Crystal; System; Method; Remark; Result
freestanding Hf0.5Zr0.5O2 membrane with (100) faces and 6 cation layers, derived from the antipolar orthorhombic Pbca polymorph; hkl relative to a 10.0 Å × 5.2 Å × 5.1 Å cell, alternating Hf and Zr cation planes, each surface covered with 3 H2O per 27 Å² cell; one-shot HSE06 on r²SCAN+rVV10 orbitals and geometries; "the same calculation in r2SCAN+rVV10 missed its lab check; the bare film is only metastable"; adsorption energy per H2O relative to the bare film (negative if favorable) -1.188 eV
freestanding (110)-oriented tetragonal ZrO2 (P42/nmc) thin film with a thickness of 6 cation layers; top and bottom surfaces each with 2 additional O bonded as peroxide per 26 Å² in-plane cell, indices in the 3.6 × 3.6 × 5.2 Å basis; LDA on r²SCAN+rVV10 geometries; "not checked against measurements; the bare film is only metastable; it may have no barrier to the lower form; only metastable"; oxygen adsorption energy E_ads per adatom in the peroxo configuration, with respect to the clean film and O2 (exothermic if negative) -0.522 eV
substrate-free HfO2 film with a thickness of 8 cation layers, cut parallel to the (011) plane of the polar Pca21 crystal; Ps along c, 2 × (F⁻ adsorbed on the + face, F replacing O on the − face) per cell of area 37 Å²; HSE06 on r²SCAN+rVV10 geometries; "not checked against measurements; includes the effect of the field from its faces' net charge; the bare film is only metastable; it may have no barrier to the lower form; only metastable"; formation energy per surface charge pair from the bare film and HF, with H2O as byproduct (negative values are favorable) -2.240 eV
wurtzite AlN (0001) slab model (space group P63mc, 6 cation layers, no substrate); 2×2 cell, with 1 × (F⁻ added on the positive face and H⁺ added on the negative face) per 33 Å² cell, faces named by its polarization as cut; r²SCAN+rVV10; "not checked against measurements; the film left that phase as it relaxed, and what it became depends on the search; the bare film is only metastable"; total-energy change per pair of compensating surface charges, relative to the bare film, with HF consumed (negative if favored) -9.010 eV